Formula; Space group; Case; Theory; Remark; Result
ordered YSc1.5In1.5N4; C2/m; Ge-on-N substitution (site 3 of 5), sublattice concentration 1/16; GGA-PBEsol; doubtful: the moment doesn't fit the electron count, so bands are partly filled on this k-mesh; "total spin magnetic moment of the cell 0.584 μB; largest on-site spin moment 0.167 μB"
SiO2; C2/m; Mg substituting for Si (site 1 of 2), 1 in 12; r²SCAN; -; ΔE_sub 7.14 eV
TiAuZnGa; Pmmm; Cu substituting for Zn, 1 in 8; r2SCAN+SOC; -; density of states within about 0.4 eV of the Fermi energy 0.577 states/eV per atom
NiV2Se4; P-1; -; r²SCAN; doubtful: the average over energy may be far from the value at the Fermi level itself, and can even change the other way; density of states within about 0.4 eV of the Fermi energy 0.713 states/eV per atom
Ag3BrI2; Imm2; (010) surface, 13.5 Å film; HSEsol; -; ionization potential (IP) 6.65 eV
Ga2AlSb3(100) surface; Cmc21; 19.4 Å thin film; r2SCAN+D3(BJ)-ATM; -; calculated VBM–CBM gap 1.01 eV
LaInOSe2(110) surface; Aem2; 7.9 Å thin film; r²SCAN; -; E_vac − E_CBM 3.80 eV
NbAu4(100) surface; I4/m; 9.6 Å thin film; GGA-PBEsol; -; density of states within about 0.2 eV of the Fermi energy 0.791 states/eV per atom